crystal; method; remark; result
InAs0.8125Sb0.1875/Cd0.75Mg0.25S0.5Se0.5 on InAs(110); HSE06 with spin–orbit coupling; this method failed a lab check: barrier for electrons; Ec(Cd0.75Mg0.25S0.5Se0.5) - Ec(InAs0.8125Sb0.1875) 0.399 eV
Pt (111) deposited on MgO (001); r2SCAN+rVV10 with HSE06 band edges; -; electron Schottky barrier 4.34 eV